Calculated properties

bare Si0.5Ge0.5(100), with buckled dimers (p(2×2)), surface Si atom (bonded to Si and Ge, and to O of the adsorbate; 0.7 Å below the adsorbate-free surface's top heavy atom) beside reacted N2O (split into N2 (with no bond to the surface) and O (on Si)), coverage 0.82 per nm²
functional: r²SCAN on r²SCAN+rVV10 geometries
remark: one random arrangement of the alloy; other products may be lower; less sure, as electrons probably drifted into a level that the hole pulls down
Bader charge of Si (with the core hole, counting its charge): 0.31 e

hydrogen-passivated Si(100)-2×1 surface with a single H on every dimer atom, surface Si atom (bonded to 3 Si, and to Sb of the adsorbate; level with the adsorbate-free surface's top heavy atom) beside the adsorbed product of the step Si-H* + SbCl3 → Si-SbCl2* + HCl, adsorbate coverage of 0.85 per nm²
functional: r²SCAN on r²SCAN+rVV10 geometries
remark: the product may have lower forms
Bader charge of Si (ground state): -0.15 e

4H-SiC, B atom occupying a C lattice site neighboring a Ge atom occupying a Si lattice site, 4H polytype, -1 charge state, at the C site with 4 Si neighbors at 1.89 Å and the Si site with 4 C neighbors at 1.89–1.90 Å
functional: r2SCAN
Bader charge of Si (mean over 3 atoms 2.4 Å from the defect's centre): 2.61 e
Bader charge of C (mean over 3 atoms 2.5 Å from the defect's centre): -2.50 e
Bader charge of Si (one atom 3.0 Å from the defect's centre): 2.77 e
Bader charge of Si (mean over 2 atoms 3.2 Å from the defect's centre): 2.77 e
Bader charge of C (mean over 2 atoms 3.2 Å from the defect's centre): -2.77 e
Bader charge of C (mean over 3 atoms 3.9 Å from the defect's centre): -2.78 e

Si3N4(0001) (β phase, NH2: 6.0 nm⁻², NH: 6.0 nm⁻²), Si atom (in Cl5H5HfN3Si2; bonded to 2 N, 2 Cl and Si) of the adsorbed product of the step Hf-N-H* + Si2Cl6 → Hf-N-Si(SiCl3)Cl2* + HCl (earlier: HfCl4 binds at N-H and loses Cl as HCl, then NH3 replaces the grafted group's Cl with NH2, releasing HCl (three times); SiCl3 = trichlorosilyl), adsorbate coverage of 0.67 per nm²
functional: r²SCAN on r²SCAN+rVV10 geometries
remark: the product may have lower forms
Bader charge of Si (ground state): 2.66 e
Bader charge of Si (with the core hole, counting its charge): 1.71 e
adsorbate's gain of Bader electrons with the core hole (which overstates the charge transfer): 0.15